SnSi4 [Cm] was studied in GGA-PBE (remark: doubtful: the gap is so narrow that the bands may be inverted), where its harmonic average of the effective mass of holes over crystal directions equals 0.182 m_0.
B3P2As [No. 36] was studied in GFN1-xTB (tight binding), where its harmonic average of the effective mass of holes over crystal directions equals 0.281 m_0, its isotropic shear modulus μ (Hill approximation) equals 135.0 GPa, its Hill-averaged Young's modulus equals 315.7 GPa, its Voigt-Reuss-Hill Poisson ratio ν_VRH equals 0.169 and its empirically estimated Vickers hardness equals 20.38 GPa.
Within GGA-PBEsol, anti-Ruddlesden–Popper Ba4As2O [I4/mmm] (+2.4% biaxial strain in the (100) plane, other dimensions held) is found to have a harmonic average of the effective mass of holes over crystal directions of 0.267 m_0 and a mean in-plane normal stress in the tension-positive convention of 2.255 GPa.
Ba2ZrPbO6 [I4/m] was studied in MS2 (remark: doubtful), where its harmonic average of the effective mass of holes over crystal directions equals 2.557 m_0.
Within PBE+SOC, GeTeO4 [No. 65] (at 5 GPa) is found to have a harmonic average of the effective mass of holes over crystal directions of 0.571 m_0.
SnTi2Ba3O9 [No. 65] (+1% biaxial strain in the (001) plane) was studied in GGA-PBE, where its harmonic average of the effective mass of holes over crystal directions equals 1.233 m_0, its strain energy per atom equals 2.233 meV/atom and its mean in-plane normal stress in the tension-positive convention equals 2.800 GPa.
SnZrHfSe6 [No. 156] was studied in PBE+D3(BJ) (remark: doubtful: the gap is so narrow that the bands may be inverted), where its harmonic average of the effective mass of holes over crystal directions equals 0.425 m_0.
Within GGA-PBE, TiHfY2O7 [No. 8] (-3% biaxial strain in the (010) plane) is found to have a harmonic average of the effective mass of holes over crystal directions of 1.424 m_0, a strain energy per atom of 14.67 meV/atom and a mean in-plane normal stress in the tension-positive convention of -4.924 GPa.